Computed values

Pnma strontium yttrium oxide (100)/P63/mmc molybdenum diselenide (0001)
functional: r2SCAN+rVV10
work of interfacial separation: 0.401 J/m^2
d_min (film–substrate): 3.25 Å
interface dipole potential: -0.414 eV

Pm-3m lead titanate (100)/P4/nmm calcium hydride chloride (001) interface
functional: r2SCAN+rVV10 with HSE06 band edges
valence band offset (PbTiO3 relative to CaHCl): 1.53 eV
conduction band offset (PbTiO3 relative to CaHCl): -0.681 eV

iron aluminum boride (Fe10AlB3) (space group Fm-3m, #225)
functional: DFT (r2SCAN)
calculated band gap: 0.00 eV

Pm-3m PrCd(110) on Pn-3m SiC2N4(110), fit 2
functional: r2SCAN+rVV10 with HSE06 band edges
remark: this method failed a lab check: a barrier's change between two metals on one substrate; 4f levels left out
φBn: 2.34 eV
φBp: 3.23 eV